Simulation summary

Formula  Symmetry  Functional  Result
AgCuSn  I4mm  DFT (PBEsol)  c33 165.0 GPa; c44 37.44 GPa; VRH Poisson's ratio 0.420
tetragonal PtAgCu6  P4/mmm, #123  DFT (PBEsol)  c33 217.9 GPa; c44 95.62 GPa; VRH Poisson's ratio 0.336; longitudinal wave velocity of the polycrystalline aggregate 4.765 km s⁻¹; transverse elastic wave velocity in the polycrystal 2.368 km s⁻¹; elastic-constant Debye temperature TD 340.8 K